the gas-phase reaction As(OEt)3 → As(OH)(OEt)2 + C2H4 by transition-state theory on ωB97M(2)//PBE0-D3(BJ) (remark: not checked against measurements) => decadic logarithm of k∞ in s⁻¹ at a temperature of 200 °C -14.7, decadic logarithm of k∞ in s⁻¹ at a temperature of 300 °C -9.8, decadic logarithm of k∞ in s⁻¹ at a temperature of 400 °C -6.3
gas-phase reaction GaMe2(O2CH) → GaHMe2 + CO2 by transition-state theory on ωB97M(2)//PBE0-D3(BJ) (remark: not checked against measurements) => decadic logarithm of k∞ in s⁻¹ at a temperature of 200 °C -3.7, decadic logarithm of k∞ in s⁻¹ at a temperature of 300 °C -0.7, decadic logarithm of k∞ in s⁻¹ at a temperature of 400 °C 1.5
gas-phase reaction Zr(OiPr)4 → Zr(OH)(OiPr)3 + propene by transition-state theory on ωB97M-V//PBE0-D3(BJ) (remark: not checked against measurements) => decadic logarithm of k∞ in s⁻¹ at a temperature of 200 °C -16.5, decadic logarithm of k∞ in s⁻¹ at a temperature of 300 °C -11.2, decadic logarithm of k∞ in s⁻¹ at a temperature of 400 °C -7.5
gas-phase reaction Ge(NEtMe)4 → GeH(NEtMe)3 + MeN=CHMe by transition-state theory on r2SCAN-D4//PBE0-D3(BJ) (remark: not checked against measurements) => decadic logarithm of k∞ in s⁻¹ at a temperature of 200 °C -16.1, decadic logarithm of k∞ in s⁻¹ at a temperature of 300 °C -10.9, decadic logarithm of k∞ in s⁻¹ at a temperature of 400 °C -7.2